Calculations on silicon diffusing by the vacancy mechanism in hexagonal titanium diboride (TiB₂) (P6/mmm, hexagonal) (on the Ti sublattice, in a pair with one Ti vacancy) with DFT-r2SCAN (remark: not checked against measurements; an upper bound; activation energies built on it missed their lab check) yield a migration energy in the (001) plane of 4.85 eV, an upper bound on the migration barrier for three-dimensional diffusion of 9.08 eV and an energy of the highest solute–vacancy exchange transition state above the lowest-energy solute–vacancy pair of 0.13 eV.
With DFT-r2SCAN, we obtain for Ga migration by the interstitial mechanism in wurtzite AlN (P63mc) (path: the lowest for long-range travel within one plane, charge +3) (remark: not checked against measurements) a migration barrier of 1.44 eV.
With rev-vdW-DF2, we obtain for diffusion of the Co vacancy along the coincidence interface of B20 CoSi(001) with two sheets of graphene (cell matching 4:15, misorientation 15°, strain on graphene 0.8%/-3%) (remark: the same calculation in r2SCAN missed its lab check; an idealized interface; not relaxed in its magnetic state; the interface was relaxed in a higher electronic state) a [100] migration barrier of 2.23 eV and a [010] migration barrier of 2.23 eV.
With DFT-HSE06, we obtain for diffusion of the pair of substitutional Ge and a vacancy on Si sites along the Σ7 (321)[-111] symmetric tilt grain boundary in diamond-cubic Si (Q = 0) (remark: not checked against measurements) a [1̄11] migration barrier of 2.96 eV, a [14̄5] migration barrier of 2.96 eV, a lowest-direction migration energy relative to bulk of 2.35 eV and a migration barrier in the easiest direction minus the bulk's, plus the segregation energy of -0.89 eV.
Calculations on an aluminum vacancy in orthorhombic Al₃Ni (Pnma, orthorhombic) with DFT-r2SCAN (remark: this method missed its lab check on diffusion in compounds) yield a migration barrier along the a axis of 0.64 eV, an activation energy for diffusion along a (formation + migration), stoichiometric crystal at 300 °C of 2.14 eV, an activation energy for migration along [010] of 0.57 eV, a Q_b (formation plus migration), stoichiometric composition at 300 °C of 2.07 eV, an E_m along c of 0.47 eV and an E_a of diffusion along [001], formation energy included, stoichiometric material at 300 °C of 1.98 eV.
With RPBE, we obtain for O migration by the interstitial mechanism in hcp Ru (P63/mmc) (path: the lowest for long-range travel along one line) a migration barrier of 0.99 eV.
With optB86b-vdW on r²SCAN geometries, we obtain for silver diffusing by the vacancy mechanism in cubic wolfram (W) (Im3̄m, cubic) (on the W sublattice, in a pair with one W vacancy) (remark: not checked against measurements) an activation energy for migration in three dimensions of 1.76 eV, an energy of the highest solute–vacancy exchange transition state above the lowest-energy solute–vacancy pair of 0.56 eV and an impurity–vacancy binding energy (positive if attractive) of 0.56 eV.
Calculations on the Ni vacancy on Si-terminated fluorite NiSi2(311) (ideal cut, lowest-energy termination) with DFT-PBEsol (remark: the same calculation in r2SCAN missed its lab check on pure metals' adatoms; its lowest form is Si vacancy plus Si on Ni's site; a lower path may exist; a lower form of the defect may exist; may depend on the cell's size; this ideal face wouldn't be stable in equilibrium) yield an energy barrier to migration parallel to [01̄1] of 1.71 eV and an E_saddle (along [01̄1], relative to the unreconstructed defect) of 1.26 eV.
With DFT-r2SCAN, we obtain for diffusion of gallium-site beryllium via gallium vacancies in β-gallium sesquioxide (path: the lowest for long-range travel along one line, charge -4) (remark: the pair may not be bound; not checked against measurements) a migration barrier of 1.65 eV.
With DFT-PBEsol, we obtain for diffusion of interstitial sodium in rutile germanium(IV) oxide (P4₂/mnm, tetragonal) (path: the lowest for long-range travel along one line, charge +1) (remark: not checked against measurements) a migration barrier of 0.21 eV, an activation volume for migration (positive when the barrier increases with pressure) of 0.8 Å³, a ∂E_m/∂ε_biax in the (001) plane, tensile strain positive of -35 meV/% and a strain sensitivity of the diffusion (migration) barrier, ∂E_m/∂ε, uniaxial stress along [100], tension positive of -9 meV/%.
Calculations on diffusion of interstitial gallium in 3C-carborundum (path: the lowest for long-range travel, charge +3) with DFT-PBEsol (remark: not checked against measurements) yield a migration barrier of 2.60 eV.
With RPBE, we obtain for diffusion of interstitial boron in copper (Cu) (path: the lowest for long-range travel) a migration barrier of 0.88 eV.